Computed values

crystal; space group; system; theory; remark; calculated band gap [eV]
rhombohedral Mg2HfTiO6; R3, #146; uniaxial strain ε = +0.75% along [0001]; HISS; -; 6.2
chalcopyrite CuBSe2; I-42d, #122; -; PBEsol; -; 1.4
BaLaNO; Cm; -; PBEsol; doubtful: it relaxed to a cell whose proportions differ from the given one's by over 8%; 0.9
tetragonal Na2GeMoN4; I-4, #82; -; optB88-vdW; -; 1.6